Co₅Fe in No. 65, in the Cu₅Fe lattice by PBEsol → density of electronic states g(E) within roughly 0.2 eV on either side of the Fermi level 1.018 states/eV per atom, spin polarization ratio near the Fermi energy -70.09 %, maximum atom-resolved spin moment 2.715 Bohr magnetons
Pd₃Ag₂ in No. 123, (001) plane strained biaxially by +1% by HSE06 → density of electronic states g(E) within roughly 0.2 eV on either side of the Fermi level 0.464 states/eV per atom, strain energy per atom 1.096 meV/atom, ⟨σ∥⟩ (tension positive) 1.068 GPa
Y₄CGe₂ in No. 139 by r2SCAN → density of electronic states g(E) within roughly 0.2 eV on either side of the Fermi level 0.095 states/eV per atom
NbIr₂Co in No. 38 by HSE06 → density of electronic states g(E) within roughly 0.2 eV on either side of the Fermi level 0.289 states/eV per atom
nickelous oxide (NiO) in No. 87, in the SnO lattice by r2SCAN+rVV10 → density of electronic states g(E) within roughly 0.2 eV on either side of the Fermi level 0.654 states/eV per atom, spin polarization ratio near the Fermi energy -80.27 %, maximum atom-resolved spin moment 1.508 Bohr magnetons; vs measured: unstrained NiO (Fm-3m): ordered moment 1.8 μB (for Ni, neutron diffraction)
Ir₅Ag in No. 123, in the Ir₅Cu lattice by LAK → density of electronic states g(E) within roughly 0.2 eV on either side of the Fermi level 0.826 states/eV per atom
Mn₃Ge in No. 221, all spins aligned parallel by r2SCAN → density of electronic states g(E) within roughly 0.2 eV on either side of the Fermi level 0.626 states/eV per atom, average Fermi velocity 2.639 10⁵ m/s, spin polarization ratio near the Fermi energy -41.74 %, maximum atom-resolved spin moment 3.104 Bohr magnetons; vs measured: Mn3Ge (hexagonal, P63/mmc): ordered moment 2 μB (for Mn, neutron diffraction)
CoNi₂Pd in No. 123, (001) plane strained biaxially by +2% by WC → density of electronic states g(E) within roughly 0.2 eV on either side of the Fermi level 1.139 states/eV per atom, average Fermi velocity 2.984 10⁵ m/s, spin polarization ratio near the Fermi energy -68.32 %, maximum atom-resolved spin moment 1.882 Bohr magnetons
Ti₃Co₂Cu₂ in No. 139, P = 12 GPa by r2SCAN+rVV10 → density of electronic states g(E) within roughly 0.2 eV on either side of the Fermi level 0.629 states/eV per atom, spin polarization ratio near the Fermi energy -24.09 %, maximum atom-resolved spin moment 1.091 Bohr magnetons
La3In2Ga in P-3m1, -0.8% biaxial strain in the (11-20) plane by r2SCAN+rVV10 → density of electronic states g(E) within roughly 0.2 eV on either side of the Fermi level 0.448 states/eV per atom, strain energy per atom 1.393 meV/atom, ⟨σ∥⟩ (tension positive) -0.953 GPa
SrIr₂B₂ in No. 70 by TPSS → density of electronic states g(E) within roughly 0.2 eV on either side of the Fermi level 0.171 states/eV per atom
CeIr₃B in No. 221 by LDA (remark: doubtful: the average over energy may be far from the value at the Fermi level itself, and can even change the other way) → density of electronic states g(E) within roughly 0.2 eV on either side of the Fermi level 2.469 states/eV per atom
Hg₇Cu in No. 69 by PBEsol+D3(BJ) → density of electronic states g(E) within roughly 0.2 eV on either side of the Fermi level 0.329 states/eV per atom
Ta2Co3NiSi4 in P-4m2, on the lattice of Hf2Co3NiSi4 by PBEsol → density of electronic states g(E) within roughly 0.2 eV on either side of the Fermi level 0.599 states/eV per atom, spin polarization ratio near the Fermi energy -10.05 %, maximum atom-resolved spin moment 0.499 Bohr magnetons, magnetocrystalline anisotropy energy E_MCA (positive favors an easy axis) 0.026 meV/atom, Ku 0.320 MJ/m³, element-resolved orbital moment for the most magnetic element 0.017 Bohr magnetons
Ni₃Ir in No. 71 by TM → density of electronic states g(E) within roughly 0.2 eV on either side of the Fermi level 1.659 states/eV per atom, average Fermi velocity 2.098 10⁵ m/s
Pt4Rh in I4/m by LAK → density of electronic states g(E) within roughly 0.2 eV on either side of the Fermi level 1.776 states/eV per atom
Fe₆BSi₂ in No. 189 by PBEsol → density of electronic states g(E) within roughly 0.2 eV on either side of the Fermi level 0.618 states/eV per atom, spin polarization ratio near the Fermi energy -36.81 %, maximum atom-resolved spin moment 2.169 Bohr magnetons
Ta₆FeBi₂ in No. 189 by r2SCAN → density of electronic states g(E) within roughly 0.2 eV on either side of the Fermi level 0.609 states/eV per atom
FeV₂S₆ in No. 12, uniaxial strain ∥ [010]: +2% by LDA → density of electronic states g(E) within roughly 0.2 eV on either side of the Fermi level 0.442 states/eV per atom
LaPd2Al2 in P4/nmm, +0.5% biaxial strain in the (001) plane by PBEsol → density of electronic states g(E) within roughly 0.2 eV on either side of the Fermi level 0.698 states/eV per atom
Be₂SnPbBi₄ in No. 82, in the Be₂SnPbSb₄ lattice by PBEsol → density of electronic states g(E) within roughly 0.2 eV on either side of the Fermi level 0.138 states/eV per atom
Ni3Sb4 in C2/m, at 5 GPa by PBEsol → density of electronic states g(E) within roughly 0.2 eV on either side of the Fermi level 0.466 states/eV per atom
GaCoF₆ in No. 148 by PBEsol → density of electronic states g(E) within roughly 0.2 eV on either side of the Fermi level 0.767 states/eV per atom, spin polarization ratio near the Fermi energy -100 %, maximum atom-resolved spin moment 3.111 Bohr magnetons
A15 Mo₃Pt in No. 223, (001) plane strained biaxially by -1% by MS1 → density of electronic states g(E) within roughly 0.2 eV on either side of the Fermi level 0.986 states/eV per atom, strain energy per atom 5.866 meV/atom, ⟨σ∥⟩ (tension positive) -6.144 GPa